Within optB88-vdW, the (010) surface plane of Ti-Ta-Ru compound Ti2TaRu3 (space group Cmmm) (film 19.5 angstroms in thickness) is found to have a work function φ of 4.25 eV. The (010) surface plane of vanadium germanide V5Ge (space group Cmmm) (film 6.1 angstroms in thickness) was studied in PBEsol, where its work function φ equals 5.09 eV. Within mBEEF, the (110) surface plane of Ru-Pd-Ga compound RuPdGa2 (space group P4/mmm) (film 4.3 angstroms in thickness) is found to have a work function φ of 4.87 eV. The (100) surface of Fe5Rh (space group C2/m) (12.9 Å film) was studied in PBEsol, where its work function φ equals 4.03 eV.